Q: What does HSE06 give for Al8As5Sb3 [P1]?
A: The computed largest gap near E_F is 1.578 eV and the computed HOMO-LUMO energy gap ΔE_HL is 1.578 eV.

Task: estimate the TM result for SnGe5Si8 [Cm].
Answer: computed largest gap near E_F 0.229 eV and computed HOMO-LUMO energy gap ΔE_HL 0.229 eV

Task: estimate the WC result for the (010) surface of AlSb [Cm] (6.4 Å film).
Answer: work function Φ 3.91 eV
Measurements on AlSb (zincblende, F-43m) find a work function of 4.86 eV.

Q: What does r2SCAN give for a neutral vacant strontium site in tetragonal SrAg2S2 [No. 141] (30-atom cell)?
A: The mean radial displacement of the defect's first coordination shell (positive outward) is 0.243 Å and the maximum atomic displacement in the host lattice is 0.520 Å.

Q: What does SCAN+rVV10 give for a substitutional antimony impurity at the niobium site (site 1 of 2) in orthorhombic ZrNb2VN4 [No. 25] (25% Sb)?
A: The density of states within about 0.4 eV of the Fermi energy is 0.333 states/eV per atom.

Task: estimate the r2SCAN+SOC result for a neutral vacant copper site (next to 3 Ga and 6 La) in trigonal LaCuGa [No. 157] (27-atom cell).
Answer: density of states within about 0.4 eV of the Fermi energy 0.564 states/eV per atom

Q: What does PBEsol give for the (001) facet of monoclinic AgGaOS [No. 14] (5.8 Å film)?
A: The average nearest-neighbor distance ⟨d_NN⟩ is 2.029 Å, the height difference between the highest and lowest nuclei in the film is 5.056 Å and the minimum atomic pair distance r_min is 1.747 Å.

Q: What does PET-OMAD-S (machine-learned potential) give for Sc2AuGa3 [P3m1] (remark: without LO-TO splitting)?
A: The highest phonon wavenumber at q = 0 (without LO–TO splitting) is 244 1/cm.

Q: What does LDA give for the (100) facet of tetragonal LaHf2Ir2 [No. 139] (4.5 Å film)?
A: The work function Φ is 3.75 eV.

Task: estimate the mBEEF result for HfZr3C4 [R-3m].
Answer: density of states within about 0.4 eV of the Fermi energy 0.136 states/eV per atom

Task: estimate the MACE-MPA-0 (machine-learned potential) result for orthorhombic Ba2Cu3O5 [No. 71].
Answer: VRH shear modulus G 34.65 GPa, Hill-averaged Young's modulus 89.40 GPa, Poisson's ratio ν_H in the Hill approximation 0.290, longitudinal acoustic velocity (polycrystalline average) 4.322 km s⁻¹, aggregate shear-wave velocity V_S 2.350 km s⁻¹ and elastic Debye temperature θ_D 320.6 K

Q: What does LDA give for La substituting for Hf in Hf4Co7Ge6 [Im-3m] (1 in 8) (remark: doubtful: it includes the strain energy of another functional's geometry)?
A: The energy of substitution is 1.63 eV.